Calculated properties

Compound	Space group	Method	Density of states N(E) averaged over approximately EF ± 0.2 eV [states/eV per atom]	Average electron speed at the Fermi level [10⁵ m/s]
tetragonal NiCu2Sn	P4/mmm	WC	0.444	7.105